Simulation summary

1. Sr3PBr3 (Pm-3m): SG4 elastic constant C44 13.86 GPa, Poisson's ratio (Hill average) 0.243, longitudinal speed of sound in a polycrystal 3.997 km/s, transverse speed of sound in a polycrystal 2.329 km/s, elastic Debye temperature 239.8 K
2. Sr4PBiO (I4mm): MACE-MPA-0+D3(BJ) (machine-learned potential) elastic constant C44 21.03 GPa, Poisson's ratio (Hill average) 0.256, longitudinal speed of sound in a polycrystal 3.933 km/s, transverse speed of sound in a polycrystal 2.251 km/s, elastic Debye temperature 243.1 K